polar orthorhombic (Pca21) Hf$_{0.5}$Zr$_{0.5}$O$_2$ with Ti on 12.5% of the cation sites, (111) film at 0% biaxial strain, one quasi-random Hf14Zr14Ti4O64 cell by r2SCAN+rVV10 -> effective coordination number (ECN) of O 3.3, average bond length l$_{av}$ of O 2.113 Å
gaseous MoO2(OC6H5)Br by ωB97X-D3(BJ) -> permanent dipole moment 3.40 D
amorphous In-Ga-Zn-O (In:Ga:Zn = 1:3:2), O atom (bonded to 1 In, 1 Ga and 1 Zn at 1.81 to 2.08 Å), defect-free, quenched sample 7 by HSE06 on r2SCAN geometries (remark: such values missed their lab check; a learned potential made the glass) -> C_Q(¹⁷O) 4.49 MHz
N_O defect in a-In-Ga-Zn-O with a cation ratio of In:Ga:Zn = 2:1:3, at an O site originally bonded to Zn at 1.98 Å, Zn at 2.02 Å, In at 2.07 Å, In at 2.23 Å, Fermi level at the conduction band minimum, against ½N2 and ½O2 by r2SCAN (remark: a learned potential made the glass; not checked against measurements, and a related check on crystals missed; a single hole may be bound too weakly; one site in one model) -> formation energy of the defect in the 0 charge state 4.84 eV